DFT results

BaFKTe (P4/nmm), (001)-oriented surface / HSE06, as a correction to r²SCAN+rVV10 / ionisation energy (IE) of the most stable crystal face calculated with HSE06: 3.32 eV / electron affinity (EA) from the HSE06 hybrid functional: 0.38 eV